r²SCAN predicts that tetragonal Cs2SnCl3Br (#107) has a calculated VBM–CBM gap of 1.7 eV. r²SCAN gives cubic NaPrRuH6 (#216) a calculated VBM–CBM gap of 0.0 eV. HSE predicts that orthorhombic WCo (#51) has a calculated VBM–CBM gap of 0.0 eV. GGA-PBEsol predicts that C40 CrSi2 (P6222) (+2% uniaxial strain along [11-20], other dimensions held) has a calculated VBM–CBM gap of 0.3 eV. As measured, unstrained CrSi2 (P6222) has a band gap of 0.3 eV (approximate).